Simulation summary

subsurface interstitial O under the ferromagnetic Ni(111) surface, O in its lowest-energy position at depths up to 2.15 Å, 2.1 atoms nm⁻²
functional: rev-vdW-DF2
lowest of the three vibrational frequencies of O (host atoms fixed): 333 cm⁻¹
middle of the three vibrational frequencies of O (host atoms fixed): 458 cm⁻¹
highest of the three O normal-mode frequencies in a rigid host: 459 cm⁻¹

wurtzite AlN in P63mc, As on N's site, charge +2, 2 unpaired electrons, no free-carrier scattering, 1e20 defects/cm³, averaged over directions
functional: HSE06 (partly with r²SCAN force constants) + T-matrix and Boltzmann transport
remark: the same calculation in r2SCAN missed its lab check on dopants that give free carriers; the defect's scattering is probably a little low; leaves out scattering by the defect's spin or reorientation; rough, as its electronic state depends on the k-points
300 K lattice thermal conductivity with phonon MFPs boundary-limited to 20 nm: 23.9 W/mK
300 K lattice thermal conductivity with phonon MFPs boundary-limited to 100 nm: 41.6 W/mK
300 K lattice thermal conductivity with phonon MFPs boundary-limited to 1000 nm: 56.1 W/mK

a-TiO$_{2}$ (4.1 OH/nm²), reaction O-[C6H11]* + MoO2Cl2 → O-MoOCl2(O[C6H11])* at a full inhibitor layer of 3-hexyne (bound by hexyne + H* → C6H11*; 2.7 per nm²), A = 1.46 nm², P = 10 Pa
functional: transition-state theory on optB88-vdW//r²SCAN+rVV10
remark: not checked against measurements; an unconfirmed saddle; one patch of a glass that a learned potential made; with estimated vibrations
log10 of the surface reaction rate constant relative to the adsorbed state, k in s⁻¹, T = 400 °C: 5.4

gas-phase electron-impact dissociative ionization e + B(SiH$_{3}$)Cl$_{2}$ → B(SiH$_{3}$)Cl⁺ + Cl + 2e
functional: PBE0-D3(BJ)//ωB97X-D3(BJ)
remark: not checked against measurements
minimum energy thermochemically required for the reaction at 0 K: 12.00 eV

4H-carborundum in P6$_{3}$mc, O–vacancy pair moving on the C sublattice, path: the lowest for long-range travel within one plane, charge +2
functional: HSE06
remark: not checked against measurements
diffusion barrier: 4.26 eV

transition state of the gas-phase reaction Si(CH3)3(N(CH3)2) + Si(OH)3(Si(OH)3) → Si(CH3)3(Si(OH)3) + Si(OH)3(N(CH3)2), singlet path; second reactant: a molecular model of an oxygen vacancy, which is an Si-Si bond; surface modeled: silica
functional: ωB97X-D3(BJ)
breaking silicon–nitrogen bond distance: 1.90 Å
Mayer bond order of the breaking Si–N bond: 0.71
breaking Si–Si bond length: 3.13 Å
breaking-bond Si-Si bond order (Mayer): 0.23
forming Si–Si bond length: 2.92 Å
Mayer bond-order index for the developing Si-Si bond: 0.47

TaCpN(CO) adsorbed on N-terminated ε-TaN(10-11)
functional: rev-vdW-DF2
shortest Ta–N bond length between adsorbate and surface: 2.02 Å
shortest Ta_ads–Ta_surf distance: 2.91 Å
shortest C–Ta bond length between adsorbate and surface: 2.21 Å
shortest O–Ta bond length between adsorbate and surface: 2.06 Å
shortest N–Ta bond length between adsorbate and surface: 1.96 Å
d$_{max}$(Ta-C) within the adsorbate: 2.45 Å

bare Mo(110), MoO2Cl2 adsorbed on a full inhibitor layer of pivalic acid (bound by tBuCOOH → C5H9O* + O* + ½ H2; 2.6 per nm²), 1.54 nm² cell, gas at 10 Pa
functional: transition-state theory on rev-vdW-DF2//r²SCAN+rVV10
remark: not checked against measurements; it binds more strongly between the inhibitors; with estimated vibrations
log10 of the equilibrium fractional coverage by the intact molecule at 400 °C, ignoring reactions: -10.7

a-Al$_{2}$O$_{3}$ (7.2 OH/nm²), reaction MoCl5 → MoCl4* + Cl* at a full inhibitor layer of pyrrole (bound by pyrrole + OH* → C4H4N* + H2O; 2.7 per nm²), A = 1.11 nm², P = 10 Pa
functional: transition-state theory on r²SCAN+rVV10
remark: not checked against measurements; one patch of a glass that a learned potential made; the slab has a lower form; with estimated vibrations
log10 of the pre-exponential factor for the reaction from the adsorbed state in s⁻¹ at 400 °C: 13.2
log10 of the surface reaction rate constant relative to the adsorbed state, k in s⁻¹, T = 400 °C: 4.6

(0001)-oriented beta-Si$_{3}$N$_{4}$ with 6.0 OH plus 6.0 NH per nm² of surface, recoil ejection of NH from the surface, individual trajectory after a 11.47 eV surface-normal kick toward the vacuum on NH as a whole, linked to the slab by 2 N–Si bonds, its N located 1.35 Å below the uppermost atom, 1.50 nm² cell at 0 K
functional: r²SCAN molecular dynamics
spin magnetic moment within the atom-centered spheres of the NH at 59.51 fs into the trajectory: 1.23 μ_B
spin magnetic moment within the atom-centered spheres of the NH at 74.95 fs into the trajectory: 1.26 μ_B
spin magnetic moment within the atom-centered spheres of the NH at 91.82 fs into the trajectory: 1.26 μ_B

hydroxylated monoclinic ZrO2(001), with 7.5 bridging OH per nm², reaction O-H* + Hf(NMe2)4 → O-Hf(NMe2)3* + HNMe2 (first ligand exchange), 1.07 nm² cell
functional: HSE06-D3(BJ)//r²SCAN+rVV10
remark: r2SCAN+rVV10 missed its lab check on barriers; no saddle was found; the barrier from the intact adsorbed state is unknown
max(E$_{j}$ − E$_{i}$) over all states i and later states j of the reaction path, including the desorbed state: 0.52 eV

Si(111), with one CH3 on each top Si atom, B atom (in BF2; bonded to 2 F, and to C of the surface) of reacted BF3 (split into CH3BF2 (with CH3 from the slab, with no bond to the surface) and F (on Si)), coverage 0.87 per nm²
functional: r²SCAN+rVV10
remark: other products may be lower
bond length d(B-F): 1.33 Å
B–C(surf) bond length: 1.55 Å
vertical distance above the highest heavy atom of the adsorbate-free surface: 2.3 Å

CHOH(ads) on Ru(0001) with an initial EtCp coverage of 1.3 per nm², supercell area of 1.59 nm²
functional: RPBE//rev-vdW-DF2
remark: the same calculation in rev-vdW-DF2 missed its lab check on clean surfaces; an adsorbed state may be short-lived
formation energy taking CH$_{4}$(g), H$_{2}$O(g) and H$_{2}$(g) as reference states: 2.14 eV

N dangling bond (backed by two Si) near the interface of nitrided SiO2 on Si0.75Ge0.25(110) strained to Si, 0.3 Å into the amorphous SiO2 from interface 2, total charge 0, reaction: N• + H2 → N-H + H
functional: HSE06 + transition-state theory with a kT/h prefactor
remark: one path at one site in one model; the released atom ends up bonded, not free; the reactants have a lower arrangement; not checked against measurements
log₁₀ of the forward reaction rate (s⁻¹) including zero-point energy at 125 °C: 7.2
log₁₀ of the forward reaction rate (s⁻¹) including zero-point energy at 400 °C: 9.8

cation-codoped polar orthorhombic ZrO$_{2}$ containing Mg (3.12% of cation sites) and W (3.12% of cation sites), zero stress, one Zr$_{30}$MgWO$_{64}$ special quasirandom structure (SQS)
functional: r²SCAN+rVV10
density: 6.103 g/cm3
effective infrared-active mode frequency: 301 cm⁻¹

one Mn atom on free-standing pristine hexagonal bilayer SiO2, at the transition state for passing through
functional: r²SCAN+rVV10
energy penalty for distorting the sheet: 0.17 eV